Computed values

r²SCAN predicts that an In atom (bonded to 4 O; to 5 O without the defect; 3.79 Å from the defect) at an O vacancy holding one H (charge +1; as H on metal; the missing O was bonded to 1 In, 1 Ga and 2 Zn; nearest metals Zn at 1.9 Å, Zn at 2.0 Å, Ga at 2.1 Å, In at 2.4 Å and In at 3.3 Å) in amorphous In-Ga-Zn oxide (In:Ga:Zn = 2:3:1) (remark: not checked against measurements; a learned potential made the glass; without the cell's charged background, about 0.2 eV higher per unit of positive charge; with the core hole its sign may differ) has an In 1s binding energy shift in the initial-state approximation, relative to the In mean in the pristine film of 0.40 eV and a defect-induced initial-state shift in the In 1s binding energy of the same atom of 0.03 eV.
r²SCAN predicts that an In atom (with a share of the trapped electrons; neighbours O at 2.16, 2.19, 2.24 and 2.27 Å; nearest metal In at 2.84 Å; 2.75 Å from the defect) at interstitial H (charge -1; as a hydroxyl; nearest metals Zn at 2.5 Å, Zn at 2.6 Å, In at 2.7 Å, In at 2.8 Å and In at 3.1 Å) in amorphous In-Ga-Zn oxide (In:Ga:Zn = 1:3:6) (remark: not checked against measurements; a learned potential made the glass; metals trap two of the electrons, and in HSE06 such forms are almost never as stable as charge +1; without the cell's charged background, about 0.2 eV higher per unit of positive charge; with the core hole its sign may differ) has an In 1s binding energy shift in the initial-state approximation, relative to the In mean in the pristine film of 0.36 eV and a defect-induced initial-state shift in the In 1s binding energy of the same atom of 0.35 eV.
r²SCAN predicts that an In atom (bonded to 4 O; to 5 O without the defect; 2.42 Å from the defect) at an O vacancy holding two H (charge +2; as one H on metal and a hydroxyl; the missing O was bonded to 2 In and 1 Ga; nearest metals Ga at 1.8 Å, In at 2.3 Å, In at 2.4 Å, Zn at 3.4 Å and Zn at 3.7 Å) in amorphous oxide with a metal composition of In:Ga:Zn = 5:1:6 (remark: not checked against measurements; a learned potential made the glass; without the cell's charged background, about 0.2 eV higher per unit of positive charge; with the core hole its sign may differ) has an In 1s binding energy shift in the initial-state approximation, relative to the In mean in the pristine film of 0.47 eV and a defect-induced initial-state shift in the In 1s binding energy of the same atom of 0.47 eV.
r²SCAN gives an In atom (bonded to 6 O; 3.95 Å from the defect) at interstitial H (charge -1; as a hydroxyl; nearest metals Zn at 2.6 Å, Zn at 2.6 Å, In at 2.6 Å, In at 2.8 Å and In at 2.8 Å) in amorphous oxide with a metal composition of In:Ga:Zn = 2:1:3 (remark: not checked against measurements; a learned potential made the glass; it may ionize in a larger cell; metals trap two of the electrons, and in HSE06 such forms are almost never as stable as charge +1; includes a lasting rearrangement of the glass; without the cell's charged background, about 0.2 eV higher per unit of positive charge; with the core hole its sign may differ) an In 1s binding energy shift in the initial-state approximation, relative to the In mean in the pristine film of -0.25 eV and a defect-induced initial-state shift in the In 1s binding energy of the same atom of 0.10 eV.
r²SCAN predicts that an In atom (bonded to 5 O; 2.44 Å from the defect) at interstitial H (charge +1; as a hydroxyl; nearest metals Zn at 2.4 Å, Ga at 2.4 Å, In at 2.4 Å, In at 2.5 Å and Zn at 2.6 Å) in amorphous oxide with a metal composition of In:Ga:Zn = 5:1:3 (remark: not checked against measurements; a learned potential made the glass; without the cell's charged background, about 0.2 eV higher per unit of positive charge; with the core hole its sign may differ) has an In 1s binding energy shift in the initial-state approximation, relative to the In mean in the pristine film of 0.00 eV and a defect-induced initial-state shift in the In 1s binding energy of the same atom of -0.05 eV.
r²SCAN gives an In atom (with a share of the trapped electrons; neighbours O at 2.15, 2.23, 2.24, 2.26 and 2.61 Å; nearest metal In at 3.12 Å; 4.34 Å from the defect) at interstitial H (charge -1; as a hydroxyl; nearest metals Ga at 2.5 Å, In at 2.6 Å, Zn at 2.6 Å, Zn at 3.0 Å and In at 3.1 Å) in amorphous In-Ga-Zn oxide (In:Ga:Zn = 3:2:1) (remark: not checked against measurements; a learned potential made the glass; it may ionize in a larger cell; metals trap two of the electrons, and in HSE06 such forms are almost never as stable as charge +1; includes a lasting rearrangement of the glass; without the cell's charged background, about 0.2 eV higher per unit of positive charge; with the core hole its sign may differ) an In 1s binding energy shift in the initial-state approximation, relative to the In mean in the pristine film of 0.41 eV and a defect-induced initial-state shift in the In 1s binding energy of the same atom of 0.10 eV.
r²SCAN predicts that an In atom (with a share of the trapped electrons; neighbours O at 2.14, 2.21, 2.22 and 2.32 Å; nearest metal In at 2.85 Å; 2.85 Å from the defect) at interstitial H (charge -1; as a hydroxyl; nearest metals Zn at 2.5 Å, In at 2.6 Å, In at 2.9 Å, In at 2.9 Å and In at 3.0 Å) in amorphous In-Zn-O with In:Zn = 5:1 (remark: not checked against measurements; a learned potential made the glass; it may ionize in a larger cell; metals trap two of the electrons, and in HSE06 such forms are almost never as stable as charge +1; without the cell's charged background, about 0.2 eV higher per unit of positive charge; with the core hole its sign may differ) has an In 1s binding energy shift in the initial-state approximation, relative to the In mean in the pristine film of 0.52 eV and a defect-induced initial-state shift in the In 1s binding energy of the same atom of 0.25 eV.
r²SCAN predicts that an In atom (neighbours O at 2.08, 2.11, 2.14, 2.29, 2.38 and 2.53 Å; nearest metal In at 3.15 Å; 2.24 Å from the defect) at an O vacancy (charge +2; the missing O was bonded to 3 In; nearest metals In at 2.0 Å, In at 2.0 Å, In at 2.2 Å, In at 3.4 Å and In at 3.4 Å) in amorphous In-Zn oxide (In:Zn = 2:1) (remark: not checked against measurements; a learned potential made the glass; without the cell's charged background, about 0.2 eV higher per unit of positive charge; with the core hole its sign may differ) has an In 1s binding energy shift in the initial-state approximation, relative to the In mean in the pristine film of -0.03 eV and a defect-induced initial-state shift in the In 1s binding energy of the same atom of -0.31 eV.
r²SCAN gives an In atom (bonded to 5 O; 3.60 Å from the defect) at an O vacancy holding one H (charge +1; as H on metal; the missing O was bonded to 1 Ga and 3 Zn; nearest metals Zn at 2.0 Å, Zn at 2.2 Å, Ga at 2.3 Å, Zn at 2.7 Å and Zn at 3.3 Å) in amorphous oxide with a metal composition of In:Ga:Zn = 2:1:2 (remark: not checked against measurements; a learned potential made the glass; without the cell's charged background, about 0.2 eV higher per unit of positive charge; with the core hole its sign may differ) an In 1s binding energy shift in the initial-state approximation, relative to the In mean in the pristine film of 0.21 eV and a defect-induced initial-state shift in the In 1s binding energy of the same atom of 0.10 eV.
r²SCAN predicts that an In atom (bonded to 5 O; 3.42 Å from the defect) at interstitial H (charge -1; as H on metal; nearest metals Ga at 1.6 Å, In at 2.5 Å, In at 2.8 Å, In at 3.0 Å and Ga at 3.2 Å) in amorphous In-Ga-O with In:Ga = 2:1 (remark: not checked against measurements; a learned potential made the glass; usually not the lowest form at this charge; without the cell's charged background, about 0.2 eV higher per unit of positive charge; with the core hole its sign may differ) has an In 1s binding energy shift in the initial-state approximation, relative to the In mean in the pristine film of 0.05 eV and a defect-induced initial-state shift in the In 1s binding energy of the same atom of 0.00 eV.
r²SCAN predicts that an In atom (neighbours O at 2.05, 2.10, 2.14 and 2.35 Å; H at 1.80 Å; nearest metal Ga at 3.15 Å; 1.8 Å from the defect) at interstitial H (charge -1; as H on metal; nearest metals In at 1.8 Å, In at 2.0 Å, Ga at 3.1 Å, Ga at 3.5 Å and Ga at 3.7 Å) in amorphous In-Ga-O with In:Ga = 1:1 (remark: not checked against measurements; a learned potential made the glass; usually not the lowest form at this charge; without the cell's charged background, about 0.2 eV higher per unit of positive charge; with the core hole its sign may differ) has an In 1s binding energy shift in the initial-state approximation, relative to the In mean in the pristine film of 0.22 eV and a defect-induced initial-state shift in the In 1s binding energy of the same atom of 0.24 eV.
r²SCAN gives an In atom (bonded to 5 O; to 6 O without the defect; 3.92 Å from the defect) at an O vacancy holding one H (charge -1; as H on metal; the missing O was bonded to 2 In and 2 Ga; nearest metals Ga at 1.8 Å, In at 2.3 Å, In at 2.6 Å, Ga at 3.4 Å and Ga at 3.5 Å) in amorphous In-Ga-O with In:Ga = 3:1 (remark: not checked against measurements; a learned potential made the glass; the structure isn't a minimum in HSE06; it may ionize in a larger cell; metals trap two of the electrons, and in HSE06 such forms are almost never as stable as charge +1; includes a lasting rearrangement of the glass; without the cell's charged background, about 0.2 eV higher per unit of positive charge; with the core hole its sign may differ) an In 1s binding energy shift in the initial-state approximation, relative to the In mean in the pristine film of 0.28 eV and a defect-induced initial-state shift in the In 1s binding energy of the same atom of 0.13 eV.
r²SCAN gives an In atom (bonded to 6 O; 3.97 Å from the defect) at an O vacancy holding one H (charge -1; as H on metal; the missing O was bonded to 1 In, 1 Ga and 2 Zn; nearest metals Ga at 1.7 Å, Zn at 1.9 Å, In at 2.1 Å, Zn at 2.2 Å and Zn at 3.4 Å) in non-crystalline InGaZnO4 formed by cooling at 270 kelvin per picosecond (remark: not checked against measurements; a learned potential made the glass; metals trap two of the electrons, and in HSE06 such forms are almost never as stable as charge +1; without the cell's charged background, about 0.2 eV higher per unit of positive charge; with the core hole its sign may differ) an In 1s binding energy shift in the initial-state approximation, relative to the In mean in the pristine film of 0.01 eV and a defect-induced initial-state shift in the In 1s binding energy of the same atom of -0.01 eV.
r²SCAN gives an In atom (with a share of the trapped electrons; neighbours O at 2.11, 2.23, 2.27 and 2.30 Å; nearest metal In at 2.82 Å; 4.13 Å from the defect) at interstitial H (charge -1; as a hydroxyl; nearest metals Ga at 2.5 Å, Ga at 2.6 Å, In at 2.7 Å, In at 3.2 Å and Ga at 3.2 Å) in amorphous In-Ga-O with In:Ga = 1:2 (remark: not checked against measurements; a learned potential made the glass; metals trap two of the electrons, and in HSE06 such forms are almost never as stable as charge +1; without the cell's charged background, about 0.2 eV higher per unit of positive charge; with the core hole its sign may differ) an In 1s binding energy shift in the initial-state approximation, relative to the In mean in the pristine film of 0.25 eV and a defect-induced initial-state shift in the In 1s binding energy of the same atom of 0.10 eV.